First-principles data

crystal	space group	case	method	diffusion barrier of sodium vacancies along the easiest route, computed with a machine-learning force field (MLFF) [eV]
GdNaSiSe4	Pnma, no. 62	ion: Na, by: vacancy, directions: 1	a learned potential (on structures that it relaxed and DFT didn't)	0.55